Simulation summary

Q: What does r2SCAN+rVV10 give for Ta_3 on clean distorted-cubic TaN(100) (most stable structure located, not reacted with the substrate) (remark: this method missed its lab check; rests on an intact structure that is metastable against reacting with the surface; the program warned about an electronic state; the slab's magnetism may be an artefact; a soft, vacancy-free slab, unlike the real crystal)?
A: The Eb/n relative to isolated adatoms (positive = attractive) is 1.24 eV, the binding energy of one atom to the rest of the adsorbed cluster, relative to an isolated adatom (positive if bound) is 1.87 eV, the ΔE per atom relative to bulk metal is 1.98 eV and the Eb/n relative to isolated gas-phase atoms (positive = bound) is 6.33 eV.

Task: estimate the GGA-PBEsol result for a 6-atom Mo cluster on monolayer MoTe2 (lowest form found, unreacted with the surface) (remark: the same calculation in r2SCAN+rVV10 missed its lab check; an atom lies within the surface; includes the cost of raising sunken adatoms to the surface; rests on an intact structure that is metastable against reacting with the surface).
Answer: Eb/n relative to isolated adatoms (positive = attractive) 0.37 eV and binding energy of one atom to the rest of the adsorbed cluster, relative to an isolated adatom (positive if bound) 1.60 eV

Task: estimate the rev-vdW-DF2 result for a 4-atom Sn cluster on monolayer MoS2 (lowest form found, unreacted with the surface) (remark: the same calculation in r2SCAN+rVV10 missed its lab check).
Answer: Eb/n relative to isolated adatoms (positive = attractive) 1.33 eV, binding energy of one atom to the rest of the adsorbed cluster, relative to an isolated adatom (positive if bound) 1.94 eV and E_frag (2 + 2 atoms, fragments adsorbed) 2.00 eV

Q: What does rev-vdW-DF2 give for Co_3 adsorbed on pristine β-Si3N4(0001) (most stable structure located, not reacted with the substrate) (remark: the same calculation in r2SCAN+rVV10 missed its lab check; a much lower form may have been missed; the surface is metastable, as it has a lower form)?
A: The Eb/n relative to isolated adatoms (positive = attractive) is 0.14 eV, the binding energy of one atom to the rest of the adsorbed cluster, relative to an isolated adatom (positive if bound) is 0.38 eV, the ΔE per atom relative to bulk metal is 0.51 eV and the Eb/n relative to isolated gas-phase atoms (positive = bound) is 4.66 eV.

Q: What does GGA-PBEsol give for adsorbed Ag cluster of size n = 4 on Ti(0001) (most stable structure located, not reacted with the substrate) (remark: the same calculation in r2SCAN+rVV10 missed its lab check; a larger cell may hold a lower, longer shape; the program warned about an electronic state; the slab's magnetism may be an artefact)?
A: The Eb/n relative to isolated adatoms (positive = attractive) is 0.08 eV, the binding energy of one atom to the rest of the adsorbed cluster, relative to an isolated adatom (positive if bound) is 0.11 eV, the ΔE per atom relative to bulk metal is -0.28 eV, the Eb/n relative to isolated gas-phase atoms (positive = bound) is 3.37 eV and the E_frag (2 + 2 atoms, fragments adsorbed) is 0.16 eV.

Task: estimate the GGA-PBEsol result for Ir_6 cluster on hydroxylated α-Al2O3(0001) with 15.3 bridging OH groups per nm² (most stable structure located, not reacted with the substrate) (remark: the same calculation in r2SCAN+rVV10 missed its lab check).
Answer: Eb/n relative to isolated adatoms (positive = attractive) 3.48 eV, binding energy of one atom to the rest of the adsorbed cluster, relative to an isolated adatom (positive if bound) 5.14 eV, ΔE per atom relative to bulk metal 3.15 eV, Eb/n relative to isolated gas-phase atoms (positive = bound) 5.22 eV, E_frag (4 + 2 atoms, fragments adsorbed) 5.25 eV and E_frag (3 + 3 atoms, fragments adsorbed) 6.24 eV

Task: estimate the RPBE result for an adsorbed titanium cluster of 2 atoms on clean ZrN(100) (most stable structure located, not reacted with the substrate) (remark: the same calculation in r2SCAN+rVV10 missed its lab check).
Answer: Eb/n relative to isolated adatoms (positive = attractive) 0.57 eV, binding energy of one atom to the rest of the adsorbed cluster, relative to an isolated adatom (positive if bound) 1.13 eV, ΔE per atom relative to bulk metal 1.38 eV and Eb/n relative to isolated gas-phase atoms (positive = bound) 3.43 eV

Q: What does r2SCAN+rVV10 give for nickel cluster (n = 2) on a bare WC(0001) substrate with an tungsten-terminated surface (most stable structure located, not reacted with the substrate) (remark: this method missed its lab check)?
A: The Eb/n relative to isolated adatoms (positive = attractive) is 0.06 eV, the binding energy of one atom to the rest of the adsorbed cluster, relative to an isolated adatom (positive if bound) is 0.11 eV, the ΔE per atom relative to bulk metal is 0.24 eV and the Eb/n relative to isolated gas-phase atoms (positive = bound) is 4.61 eV.

Q: What does r2SCAN+rVV10 give for a 2-atom Au cluster on Ru(0001), with a full layer of H in fcc hollows (most stable structure located, not reacted with the substrate) (remark: this method missed its lab check; rests on an intact structure that is metastable against reacting with the surface)?
A: The Eb/n relative to isolated adatoms (positive = attractive) is 0.08 eV, the binding energy of one atom to the rest of the adsorbed cluster, relative to an isolated adatom (positive if bound) is 0.16 eV, the ΔE per atom relative to bulk metal is 1.52 eV and the Eb/n relative to isolated gas-phase atoms (positive = bound) is 2.30 eV.

Q: What does GGA-PBEsol give for Nb_5 cluster supported on a WSe2 monolayer (most stable structure located, not reacted with the substrate) (remark: the same calculation in r2SCAN+rVV10 missed its lab check; the program warned about an electronic state)?
A: The Eb/n relative to isolated adatoms (positive = attractive) is 2.82 eV, the binding energy of one atom to the rest of the adsorbed cluster, relative to an isolated adatom (positive if bound) is 4.17 eV, the ΔE per atom relative to bulk metal is 2.63 eV, the Eb/n relative to isolated gas-phase atoms (positive = bound) is 5.07 eV and the E_frag (3 + 2 atoms, fragments adsorbed) is 4.90 eV.

Task: estimate the RPBE result for rhodium cluster (n = 4) on a bare TiN(111) substrate with an titanium-terminated surface (most stable structure located, not reacted with the substrate) (remark: the same calculation in r2SCAN+rVV10 missed its lab check; a larger cell may hold a lower, longer shape; the program warned about an electronic state; the slab's magnetism may be an artefact).
Answer: Eb/n relative to isolated adatoms (positive = attractive) 0.09 eV and binding energy of one atom to the rest of the adsorbed cluster, relative to an isolated adatom (positive if bound) 0.13 eV

Q: What does r2SCAN+rVV10 give for Rh_2/Si(100)-(2×1) with each dimer capped by one NH2 and one H, all NH2 groups lying along one side of the row (lowest-energy structure found, surface reactions included) (remark: this method missed its lab check; may include a change of the surface itself; an atom lies within the surface; it reacts with the surface, and a lower structure may well be missing)?
A: The Eb/n relative to isolated adatoms (positive = attractive) is 0.23 eV, the ΔE per atom relative to bulk metal is 0.67 eV and the Eb/n relative to isolated gas-phase atoms (positive = bound) is 5.12 eV.

Task: estimate the r2SCAN+rVV10 result for adsorbed Au cluster of size n = 5 on Ir(111) (most stable structure located, not reacted with the substrate) (remark: this method missed its lab check).
Answer: Eb/n relative to isolated adatoms (positive = attractive) 0.22 eV, ΔE per atom relative to bulk metal 0.15 eV, Eb/n relative to isolated gas-phase atoms (positive = bound) 3.67 eV and E_frag (3 + 2 atoms, fragments adsorbed) 0.53 eV

Q: What does GGA-PBEsol give for Rh_6 cluster supported on a WS2 monolayer (most stable structure located, not reacted with the substrate) (remark: the same calculation in r2SCAN+rVV10 missed its lab check)?
A: The Eb/n relative to isolated adatoms (positive = attractive) is 1.00 eV, the binding energy of one atom to the rest of the adsorbed cluster, relative to an isolated adatom (positive if bound) is 1.63 eV, the ΔE per atom relative to bulk metal is 2.11 eV, the Eb/n relative to isolated gas-phase atoms (positive = bound) is 4.57 eV, the E_frag (4 + 2 atoms, fragments adsorbed) is 2.13 eV and the E_frag (3 + 3 atoms, fragments adsorbed) is 2.32 eV.

Q: What does GGA-PBEsol give for a supported Pt_3 cluster on 1L HfS2 (1T polytype) (lowest-energy structure found, surface reactions included) (remark: the same calculation in r2SCAN+rVV10 missed its lab check; it reacts with the surface, and a lower structure may well be missing)?
A: The Eb/n relative to isolated adatoms (positive = attractive) is 0.18 eV and the ΔE per atom relative to bulk metal is 0.88 eV.

Q: What does GGA-PBEsol give for adsorbed Au cluster of size n = 6 on Ag(111) (most stable structure located, not reacted with the substrate) (remark: the same calculation in r2SCAN+rVV10 missed its lab check; a larger cell may hold a lower, longer shape)?
A: The Eb/n relative to isolated adatoms (positive = attractive) is 0.33 eV, the binding energy of one atom to the rest of the adsorbed cluster, relative to an isolated adatom (positive if bound) is 0.56 eV, the ΔE per atom relative to bulk metal is 0.42 eV, the Eb/n relative to isolated gas-phase atoms (positive = bound) is 3.32 eV, the E_frag (4 + 2 atoms, fragments adsorbed) is 0.91 eV and the E_frag (3 + 3 atoms, fragments adsorbed) is 0.89 eV.